Computed values

Within r2SCAN+rVV10, the etch step (*Si)SiF3 + *Si-F → *Si + *Si + SiF4(g) (SiF4 leaving, with a neighbour's F; once the site has reacted with 2 F2) on Si(111):F with one F per top Si (surface unit cell of 1.15 nm²) (remark: this method missed its lab check on barriers; an adsorbed atom starts beneath the surface) is found to have an activation energy barrier of 1.02 eV and a backward barrier from the adsorbed product state of 1.32 eV. Within r2SCAN+rVV10, the reaction OH* + EtSH → SEt* + H2O (surface group's replacement) on hydroxylated β-Ga2O3(010), with 5.8 terminal OH and 5.8 bridging OH per nm² (1.37 nm² cell) (remark: not checked against measurements) is found to have an activation energy from the adsorbed state of 0.39 eV, an energy of the transition state above the separated reactants of -0.43 eV, a backward barrier from the adsorbed products of 0.38 eV and a ΔE‡_overall, largest rise from any state to a subsequent one, desorption step included of 0.62 eV. The reaction AlMe2(OiPr) → AlC4H10O* + CH3* (AlMe2(OiPr) = isopropoxodimethylaluminium) on bare W(110) surface (1.13 nm² surface unit cell) was studied in r2SCAN+rVV10 (remark: this method missed its lab check on barriers; an unconfirmed saddle), where its activation barrier from the adsorbed state equals 0.02 eV and its saddle-point energy relative to the isolated reactants equals -2.98 eV. Within rev-vdW-DF2//r2SCAN+rVV10, the reaction O-H* + HfCpCl3 → O-Hf(C5H5)Cl2* + HCl (HfCpCl3 = trichloro(cyclopentadienyl)hafnium) on a-TiO₂ with a surface OH coverage of 4.1 per nm² (1.46 nm² surface unit cell) (remark: r2SCAN+rVV10 missed its lab check on barriers; one patch of a glass that a learned potential made) is found to have an activation barrier from the adsorbed state of 0.57 eV and a saddle-point energy relative to the isolated reactants of -0.88 eV. Within r2SCAN+rVV10, the reaction Cl* + SiHCl3 → H* + SiCl4 on Cl-terminated Si₀.₅Ge₀.₅(100)-(2×1) (one Cl per dimer atom) (1.22 nm² surface unit cell) (remark: this method missed its lab check on barriers; one random arrangement of the alloy) is found to have an activation barrier from the adsorbed state of 1.75 eV and a saddle-point energy relative to the isolated reactants of 1.47 eV. The reaction SiH2Cl2(g) → SiHCl2* + H* (dissociative adsorption) at neighbouring atoms of two dimers in one row (bare Ge and bare Ge) on bare germanium (001) wafer surface, 2×1 reconstructed (surface cell area 2.56 nm²) was studied in HSE06-D3(BJ)//r2SCAN+rVV10 (remark: r2SCAN+rVV10 missed its lab check on barriers), where its activation energy from the adsorbed state equals 0.64 eV, its energy of the transition state above the separated reactants equals -0.07 eV, its Ea,rev equals 1.50 eV and its energetic span of the reaction path (largest rise from any state to a later one) equals 0.64 eV. Within rev-vdW-DF2//r2SCAN+rVV10, the reaction C6H6N* + H2O → aniline + OH* at a full inhibitor layer of aniline (bound by aniline + OH* → C6H6N* + H2O; 4.5 per nm²) on a-Al₂O₃ with a surface OH coverage of 7.2 per nm² (1.11 nm² surface unit cell) (remark: r2SCAN+rVV10 missed its lab check on layers' densities and losses; a higher saddle may lie on the way; one patch of a glass that a learned potential made; the slab has a lower form) is found to have an activation barrier from the adsorbed state of 1.23 eV and a saddle-point energy relative to the isolated reactants of 0.37 eV. The reaction O-H* + MoO2Cl2 → O-MoO2Cl* + HCl (first ligand exchange) on hydroxylated In₂O₃ (bixbyite) (111), 3.4 bridging OH/nm^2 (surface cell area 1.78 nm²) was studied in r2SCAN+rVV10 (remark: this method missed its lab check on barriers; a more strongly bound state lies off this path), where its activation energy from the adsorbed state equals 0.75 eV and its ΔE‡_overall, largest rise from any state to a subsequent one, desorption step included equals 0.97 eV.